Q: What does PET-OMat-S (machine-learned potential) give for Pd3Ni4Ge4Si (space group I4mm)?
A: The minimum optical phonon frequency ω_min at the Γ point (imaginary modes negative) is 59.10 cm-1.

Task: estimate the optB88-vdW result for TaSi (space group P63/mmc).
Answer: minimum optical phonon frequency ω_min at the Γ point (imaginary modes negative) 64.73 cm-1